First-principles data

crystal & space group & system & method & result \\
\hline
MgCdSiGeO6 & R3 & - & GLLB-SC & theoretical lowest direct band-gap energy E$_{dir}$ 5.074 eV \\
ordered Si$_{0.5}$Ge$_{0.125}$Sn$_{0.375}$ & Cm & - & PET-OMat-S (machine-learned potential) & B$_0$ 56 GPa \\
Pt$_4$TiSi$_3$ & Pm & -1.6% isotropic strain within the (010) plane & PBEsol & V/N 15.3 A^3/atom \\
hcp copper & - & +2% isotropic strain within the (11$\bar{2}$0) plane & MEAM (force field) & frequency of the lowest Γ-point optical mode (negative values denote imaginary frequencies) 98.00 cm^-1 \\
Sr$_2$InVO$_6$ & Fm$\bar{3}$m & at the lattice parameters of Sr$_2$InTaO$_6$ & PBEsol & theoretical lowest direct band-gap energy E$_{dir}$ 1.535 eV \\
anatase TiO2 & I41/amd & +1% uniaxial strain along [001] & LDA & energy difference ΔE with respect to the unstrained lattice 0.296 meV/atom; stress along the uniaxial loading direction (positive for tension) 1.062 GPa \\
La$_2$AsF$_2$Cl & P4mm & - & GW (G0W0 from PBE) & theoretical lowest direct band-gap energy E$_{dir}$ 0.827 eV \\
HfZrSn2Se8 & - & sheet & r2SCAN+rVV10 & CBM depth below vacuum 5.25 eV \\